crystal, space group, system, theory, remark, result
C7 Ta4 Ti3, R3m, -, PET-MAD-S 1.6 (machine-learned potential), -, bulk modulus 244 GPa
Ge3 Si7 Sn2, Pm, -, r2SCAN, -, lattice constant a 5.691 Å; lattice constant b 4.017 Å; lattice constant c 12.04 Å
As1 P3, -, "substitutional lead impurity at the arsenic site (PbAs) in a sheet, on 1 of 12 sublattice sites", HSE06, doubtful, ionization potential 5.67 eV
Ge1 Mn1 O3, Cmcm, -, r2SCAN, not the ground state, lattice constant a 2.855 Å; lattice constant b 9.649 Å; lattice constant c 7.023 Å
Ge1 La2 Mo1 O8, I-4, "substitutional aluminum impurity at the germanium site (AlGe), on 1 of 5 sublattice sites", r2SCAN, -, substitution energy -0.64 eV
O4 Ra2 Zr1, I4/mmm, -, TASK, doubtful, electron effective mass 0.60 m_e
C1 Ga1 V2, R3m, "(11-20) face, 8.7 Å thick film", PBEsol, -, surface energy 2.97 J/m2
Co1 Cu5 Ni2, R3m, "(11-20) face, 5.0 Å thick film", r2SCAN, -, magnetic moment 0.41 μB/atom